* MgLaCu2 [P63/mmc]: HSE06 theoretical electronic band gap 0.0 eV
* TiAg2 (10-11) surface [P6/mmm], 11.1 Å film: optB86b-vdW theoretical electronic band gap 0.0 eV
* Ba2AuCu, (11-20)-oriented film, about 9 Å thick, with Pt for the outermost Au: HSE06 theoretical electronic band gap 0.0 eV
* IrRhGe4 (110) surface [I41/amd], 8.3 Å film: HSE12+SOC theoretical electronic band gap 0.0 eV
* RuNiAl [Cmcm]: r2SCAN theoretical electronic band gap 0.0 eV
* SnMoSe3Te [Pm], 2D sheet, 1 layer: rev-vdW-DF2 theoretical electronic band gap 0.0 eV
* Ra2PdO3 [Immm], (010) surface, 8.2 Å film: PBEsol (remark: doubtful: the gap is so narrow that the bands may be crossed or inverted) theoretical electronic band gap 0.0 eV
* ordered In0.25Ga0.75P0.25Sb0.75 (010) surface [P1], 8.5 Å film: HSE06 theoretical electronic band gap 1.4 eV